Calculated properties

crystal  system  functional  remark  result
amorphous Ga-Zn oxide (Ga:Zn = 1:5)  O atom (bonded to 1 Ga and 2 Zn; 2.78 Å from the defect) at an O vacancy holding two H (charge 0; as two H on metals; the missing O was bonded to 4 Zn; nearest metals Zn at 2.0 Å, Zn at 2.1 Å, Zn at 2.4 Å, Zn at 2.8 Å and Zn at 2.9 Å)  LAK on r²SCAN geometries  such values missed their lab check; a learned potential made the glass; includes a lasting rearrangement of the glass; the sign means little, as η is near 1  ¹⁷O quadrupole coupling C_Q (eQV_zz/h) -4.72 MHz
rock salt-type AlN:Ga,Lu (4.17% Ga, 4.17% Lu, relative to all cations)  no applied stress, one SQS realization with cell contents Al44Ga2Lu2N48  r²SCAN+rVV10  the same calculation in HSE06 missed its lab check  calculated band-gap energy (counting any defect levels) 4.48 eV